| formula | space group | functional | result |
|---|---|---|---|
| BaTa6O16 | Amm2 | r2SCAN meta-GGA | Kurtz–Perry effective second-harmonic generation coefficient d_KP 1.42 pm/V; maximum SHG coefficient d for parallel pump and harmonic polarizations 1.97 pm/V; Miller's delta 0.022 pm/V |
| Bi3AlS6 | Cmc21 | r2SCAN meta-GGA | Kurtz–Perry effective second-harmonic generation coefficient d_KP 25.0 pm/V; maximum SHG coefficient d for parallel pump and harmonic polarizations 33.9 pm/V; Miller's delta 0.028 pm/V |
| Zn2WMoN4 | P-6m2 | r2SCAN meta-GGA | Kurtz–Perry effective second-harmonic generation coefficient d_KP 4.66 pm/V; maximum SHG coefficient d for parallel pump and harmonic polarizations 6.75 pm/V; Miller's delta 0.003 pm/V |
| SrMg3(CO3)4 | R32 | r2SCAN meta-GGA | Kurtz–Perry effective second-harmonic generation coefficient d_KP 0.97 pm/V; maximum SHG coefficient d for parallel pump and harmonic polarizations 1.40 pm/V; Miller's delta 0.222 pm/V |
| Ag2Ga2SeS3 | C2 | r2SCAN meta-GGA | Kurtz–Perry effective second-harmonic generation coefficient d_KP 17.6 pm/V; maximum SHG coefficient d for parallel pump and harmonic polarizations 27.9 pm/V; Miller's delta 0.102 pm/V |
| γ-SeO2 | - | r2SCAN meta-GGA | Kurtz–Perry effective second-harmonic generation coefficient d_KP 5.57 pm/V; maximum SHG coefficient d for parallel pump and harmonic polarizations 8.70 pm/V; Miller's delta 0.211 pm/V |
| Zn2PN3 | Cmc21 | r2SCAN meta-GGA | Kurtz–Perry effective second-harmonic generation coefficient d_KP 3.28 pm/V; maximum SHG coefficient d for parallel pump and harmonic polarizations 4.18 pm/V; Miller's delta 0.050 pm/V |
| ordered Mg0.5Zn0.5S | Pmc21 | r2SCAN meta-GGA | Kurtz–Perry effective second-harmonic generation coefficient d_KP 1.94 pm/V; maximum SHG coefficient d for parallel pump and harmonic polarizations 3.56 pm/V; Miller's delta 0.045 pm/V |
| ZnIn2Se4 | P-42m | r2SCAN meta-GGA | Kurtz–Perry effective second-harmonic generation coefficient d_KP 34.5 pm/V; maximum SHG coefficient d for parallel pump and harmonic polarizations 47.2 pm/V; Miller's delta 0.168 pm/V |
| half-Heusler YNiBi | - | r2SCAN meta-GGA | Kurtz–Perry effective second-harmonic generation coefficient d_KP 662 pm/V; maximum SHG coefficient d for parallel pump and harmonic polarizations 904 pm/V; refractive index 4.433; Miller's delta 0.102 pm/V |
| Sr2InGaO5 | Cmc21 | r2SCAN meta-GGA | Kurtz–Perry effective second-harmonic generation coefficient d_KP 0.59 pm/V; maximum SHG coefficient d for parallel pump and harmonic polarizations 0.82 pm/V; Miller's delta 0.026 pm/V |
| KHTeOF4 | P21 | r2SCAN meta-GGA | Kurtz–Perry effective second-harmonic generation coefficient d_KP 0.17 pm/V; maximum SHG coefficient d for parallel pump and harmonic polarizations 0.29 pm/V; Miller's delta 0.090 pm/V |
| Sr3LaNb3O12 | R3 | r2SCAN meta-GGA | Kurtz–Perry effective second-harmonic generation coefficient d_KP 1.79 pm/V; maximum SHG coefficient d for parallel pump and harmonic polarizations 2.42 pm/V; Miller's delta 0.041 pm/V |
| GaAl2P3 | Cc | r2SCAN meta-GGA | Kurtz–Perry effective second-harmonic generation coefficient d_KP 19.9 pm/V; maximum SHG coefficient d for parallel pump and harmonic polarizations 27.9 pm/V; Miller's delta 0.059 pm/V |
| Sr2CdAs2 | Cmc21 | r2SCAN meta-GGA | Kurtz–Perry effective second-harmonic generation coefficient d_KP 10.5 pm/V; maximum SHG coefficient d for parallel pump and harmonic polarizations 23.9 pm/V; Miller's delta 0.022 pm/V |
| brannerite-type ZnV2O6 | - | r2SCAN meta-GGA | Kurtz–Perry effective second-harmonic generation coefficient d_KP 0.00 pm/V; maximum SHG coefficient d for parallel pump and harmonic polarizations 0.00 pm/V |